compound; system; functional; remark; C_Q (e²qQ/h) of ⁶⁷Zn [MHz]
amorphous In-Zn oxide (In:Zn = 2:1); "Zn atom (bonded to 4 O; to 5 O without the defect; 3.98 Å from the defect) at interstitial H (charge -1; as a hydroxyl; nearest metals In at 2.4 Å, In at 2.7 Å, In at 2.7 Å, In at 3.3 Å and In at 3.4 Å)"; LAK on r2SCAN geometries; "such values missed their lab check; a learned potential made the glass; it may ionize in a larger cell; metals trap two of the electrons, and in HSE06 such forms are almost never as stable as charge +1; the sign means little, as η is near 1"; -30.7